crystal  space group  system  theory  result
KSeO3  P21/m  -  r²SCAN  ΔE<sub>f</sub> -1.27 eV atom⁻¹
barium chromium osmium oxide Ba<sub>2</sub>CrOsO<sub>6</sub>  P6<sub>3</sub>mc  -  r²SCAN  crystallographic density D<sub>x</sub> 7.57 g/cm3; decomposition energy ΔE<sub>d</sub> (compound minus competing phases) -47 meV/atom; E<sub>coh</sub> 5.68 eV atom⁻¹
LiBi2OsO6  R3  -  r²SCAN  net magnetization 0.00 μB/atom
calcium actinium vanadium oxide CaAcV<sub>2</sub>O<sub>6</sub>  Pmn2<sub>1</sub>  -  r²SCAN  ΔE<sub>f</sub> -3.16 eV atom⁻¹
Ni3O4  C2/m  -  r2SCAN+U  crystallographic density D<sub>x</sub> 5.79 g/cm3; Fermi-level density of states 0.193 per eV per atom
Sn<sub>2</sub>WO<sub>3</sub>F<sub>4</sub>  P-1  no spin  r2SCAN+rVV10  crystallographic density D<sub>x</sub> 5.23 g/cm3; E<sub>coh</sub> 5.02 eV atom⁻¹
Li<sub>7</sub>N<sub>2</sub>F  R-3m  -  r²SCAN  ΔE<sub>f</sub> -0.92 eV atom⁻¹
NbSeI  R3m  -  r2SCAN+rVV10  crystallographic density D<sub>x</sub> 6.23 g/cm3; decomposition energy ΔE<sub>d</sub> (compound minus competing phases) -32 meV/atom; E<sub>coh</sub> 4.56 eV atom⁻¹
K-Sr-Cd compound K<sub>2</sub>SrCd<sub>3</sub>  P6<sub>3</sub>/mmc  -  GGA-PBE  ΔE<sub>f</sub> -0.09 eV atom⁻¹
Li4WO5  I4  -  r²SCAN  net magnetization 0.00 μB/atom
TlSbTeSe  P2<sub>1</sub>/m  -  HSE06  computed bandgap 0.65 eV
Y-Pd compound Y<sub>4</sub>Pd<sub>3</sub>  I-43d  -  GGA-PBEsol  ΔE<sub>f</sub> -0.71 eV atom⁻¹